Calculated properties

According to r²SCAN, the (100) Ge1 Ni1 Pd1 surface (Pmn2_1) (film 7.8 angstroms in thickness) (remark: doubtful: it includes the strain energy of another functional's geometry) has a surface energy of 1.40 J/m². At the r2SCAN+D3(BJ)-ATM level, the (10-10) Al3 Pt2 surface (P-3m1) (film 10.9 angstroms in thickness) shows a surface energy of 2.28 J/m². At the GGA-PBEsol level, the (100) Ir1 Ru1 surface (C2/m) (film 13.2 angstroms in thickness) shows a surface energy of 2.78 J/m². At the GGA-PBE level, the (100) As5 Ga1 In4 surface (Imm2) (film 6.5 angstroms in thickness) shows a surface energy of 0.49 J/m². According to LDA, the (010) As5 Ga6 P1 surface (Cm) (film 18.2 angstroms in thickness) (remark: doubtful: it includes the strain energy of another functional's geometry) has a surface energy of 0.82 J/m². According to GGA-PBE, the (11-20) C2 Na2 Pd1 surface (P-3m1) (film 4.5 angstroms in thickness) (remark: doubtful: it includes the strain energy of another functional's geometry) has a surface energy of 0.42 J/m². According to GGA-PBEsol, the (001) rock-salt gadolinium(III) nitride surface (film 9.8 angstroms in thickness) has a surface energy of 0.99 J/m². At the PET-MAD-S 1.6 (machine-learned potential) level, the (101) surface of Zr2Rh (I4/mcm) (6.3 Å film) shows a surface energy of 1.88 J/m². According to r²SCAN, the (100) Al4 Sr1 surface (I4/mmm) (film 11.0 angstroms in thickness) has a surface energy of 0.86 J/m². At the LDA level, the (10-10) Mg1 Pt1 Sc1 Si1 surface (P6_3mc) (film 3.7 angstroms in thickness) (remark: doubtful: it includes the strain energy of another functional's geometry) shows a surface energy of 1.90 J/m². At the EAM (force field) level, the (110) L10 NiPd surface (film 9.6 angstroms in thickness) shows a surface energy of 1.64 J/m². At the LDA level, the (001) orthorhombic iron tetraboride surface (film 4.5 angstroms in thickness) (remark: doubtful: it includes the strain energy of another functional's geometry) shows a surface energy of 2.90 J/m². According to LDA, the (001) Co1 Fe4 surface (I4/mmm) (film 21.1 angstroms in thickness) (remark: doubtful: it includes the strain energy of another functional's geometry) has a surface energy of 3.39 J/m². According to LDA, the (11-20) surface of Na2MnN2 (P-3m1) (8.9 Å film) (remark: doubtful: it includes the strain energy of another functional's geometry) has a surface energy of -0.05 J/m². According to WC, the (111) surface of fluorite CdF2 (Fm-3m) (15.6 Å film) (remark: doubtful: it includes the strain energy of another functional's geometry) has a surface energy of 0.53 J/m². At the GGA-PBEsol level, the (11-20) Al1 N3 Sc1 Y1 surface (P3m1) (film 8.0 angstroms in thickness) shows a surface energy of 2.29 J/m². At the LDA level, the (010) Ag1 Ni3 Zn4 surface (Cmmm) (film 18.0 angstroms in thickness) (remark: doubtful: it includes the strain energy of another functional's geometry) shows a surface energy of 2.19 J/m². According to GGA-PBE, the (11-20) Al1 As5 Ga1 In3 surface (R3m) (film 6.3 angstroms in thickness) (remark: doubtful: it includes the strain energy of another functional's geometry) has a surface energy of 0.54 J/m². At the GGA-PBE level, the (010) Sb2 Se1 Sn2 Te4 surface (Cm) (film 6.1 angstroms in thickness) (remark: doubtful: it includes the strain energy of another functional's geometry) shows a surface energy of 0.09 J/m². According to LDA, the (010) Mo5 Nb1 surface (Cmmm) (film 20.0 angstroms in thickness) has a surface energy of 3.28 J/m². At the MACE-MPA-0 (machine-learned potential) level, the (110) double perovskite barium yttrium niobate surface (film 8.9 angstroms in thickness) shows a surface energy of 1.24 J/m². According to r2SCAN+SOC, the (010) Nb1 P2 Ta1 surface (Pc) (film 18.7 angstroms in thickness) (remark: doubtful: it includes the strain energy of another functional's geometry) has a surface energy of 2.32 J/m². At the GGA-PBE level, the (110) surface of IrNiSi2 (Pmc21) (8.7 Å film) shows a surface energy of 1.56 J/m². According to GGA-PBEsol, the (11-20) surface of NiAs-type NiTe (P63/mmc) (7.9 Å film) has a surface energy of 0.64 J/m². When the (110) surface of GaP (F-43m) is measured, the surface energy is 1.9 J/m² (zinc-blende, (110) face). According to GGA-PBEsol, the (110) 3C-gallium monophosphide surface (film 9.6 angstroms in thickness) has a surface energy of 0.89 J/m². According to SCAN, the (110) Pt1 Si1 Ti1 surface (F-43m) (film 10.4 angstroms in thickness) (remark: doubtful: it includes the strain energy of another functional's geometry) has a surface energy of 2.37 J/m². At the LDA level, the (11-20) surface of Zn2SSe (R3m) (5.9 Å film) shows a surface energy of 0.70 J/m². According to PET-MAD-S 1.6 (machine-learned potential), the (11-20) As1 Ga3 P2 surface (P3m1) (film 3.9 angstroms in thickness) has a surface energy of 0.64 J/m². According to GGA-PBEsol, the (11-20) CuPt-type InGaAs2 surface (film 4.2 angstroms in thickness) has a surface energy of 0.48 J/m². At the SCAN level, the (110) CsCl-type caesium bromide surface (film 9.0 angstroms in thickness) (remark: doubtful: it includes the strain energy of another functional's geometry) shows a surface energy of 0.17 J/m². At the PBEsol+U level, the (010) surface of CrF2 (chromous fluoride) (P2_1/c) (film 4.6 angstroms in thickness) (remark: doubtful: it includes the strain energy of another functional's geometry) shows a surface energy of 0.87 J/m². At the GGA-PBE level, the (010) Mg5 S3 Se2 surface (Cm) (film 8.2 angstroms in thickness) (remark: doubtful: it includes the strain energy of another functional's geometry) shows a surface energy of 0.51 J/m².